First-principles data

At the r²SCAN+rVV10 level, AlN(10-10) with one NH2 on each top Al and one H on each top N, with adsorbed OH (non-dissociative adsorption, θ = 1.08 nm⁻²) shows a shortest hydrogen bond (N-H···O, from the surface's H to the acceptor) of 1.66 Å and a largest change in O-H bond length on adsorption of -0.013 Å. At the r²SCAN+rVV10 level, OH on rutile GeO2(110) with a fluorinated surface of 5.6 terminal and 5.6 bridging F per nm² (non-dissociative adsorption, θ = 0.93 nm⁻²) shows a shortest hydrogen bond (O-H···F, from the adsorbate's H to the acceptor) of 2.16 Å and a largest change in O-H bond length on adsorption of 0.003 Å.